First-principles data

When tetragonal Ra2ZrS4 (I4/mmm) is calculated with r2SCAN+rVV10, the a-axis lattice thermal conductivity at room temperature (r2SCAN, phonon BTE) is 2.32 W/mK, the BTE-calculated b-direction phonon thermal conductivity κph at room temperature in r2SCAN is 2.32 W/mK, the c-axis phonon thermal conductivity κph at room temperature (Boltzmann transport equation, r²SCAN meta-GGA) is 1.50 W/mK, the phonon mean-free-path at a normalised accumulated thermal conductivity of 0.5 at room temperature (Peierls–Boltzmann equation, r²SCAN) is 7.0 nm, the average LTC at room temperature excluding isotope scattering, from r2SCAN Boltzmann transport calculations is 2.06 W/mK and the 4-phonon to total scattering rate ratio for heat-carrying modes (phonon BTE, r2SCAN, 300 K) is 12.0 %.
When trigonal ZrNb2C3 (P-3m1) is calculated with Meep, on r2SCAN, the wire-grid extinction ratio (ER) at λ = 365 nm is 38.1 dB and the TM transmittance of the wire-grid polarizer at 365 nm is 60 %.
As measured, Ca2SnO4 (Pbam) has a band gap of 5.05 eV. When orthorhombic calcium orthostannate (Pbam) is calculated with DD-RSH-CAM with spin-orbit coupling, the theoretical VBM–CBM gap is 5.90 eV.
When MgCdTe2 (I-42d) is calculated with r2SCAN+rVV10, the heat of formation is -0.77 eV/atom.
We ran r²SCAN on tetragonal MnCoGe4 (I4/m) and found that its average volume per atom is 15.1 Å³ per atom.
We ran r²SCAN on WMn3B4 (Pm) and found that its max. atomic moment is 2.54 μB, its μ0M is 1.15 T, its magnitude of the spin polarisation of the Fermi-level density of states is 9 % and its magnetic energy difference ΔE = E_other − EFM (lowest-energy other order) is 75 meV per magnetic atom.
We ran the Bethe-Salpeter equation (on r2SCAN's bands, from G0W0's gap) on geikielite (magnesium titanate) and found that its theoretical optical gap (first bright exciton, based on the G₀W₀ band gap) is 4.89 eV.
When orthorhombic Sr3Cu2Si3 (Amm2) is calculated with r²SCAN (remark: the magnetic order is undecided), the magnetic moment per atom is 0.06 Bohr magnetons per atom.
When Th3P4-type Nd3Te4 is calculated with PBEsol, Reuss's bound at 300 K, the Reuss lower bound on the bulk modulus at room temperature from GGA-PBEsol is 57.7 GPa.
We ran r²SCAN on rhombohedral Ba3CdO4 (R-3c) and found that its magnetic moment per atom is 0.00 Bohr magnetons per atom.
We ran r²SCAN on trigonal Y6NiSi2S14 (P3) (remark: the magnetic order is undecided) and found that its magnetic moment per atom is 0.09 Bohr magnetons per atom.
We ran r²SCAN on cubic V4Co2N (Fd-3m) and found that its magnetic moment per atom is 0.48 Bohr magnetons per atom.